Computed values

[r²SCAN] Zr9Mo4O3 (P6_3/mmc, No. 194): surface energy of the lowest termination of the easiest face = 1.84 J/m², work function of the lowest termination of the easiest face = 3.46 eV
[r²SCAN] ZrTiIr (I4mm), (110) surface, slab: large: adsorption energy of F by r2SCAN = -2.878 eV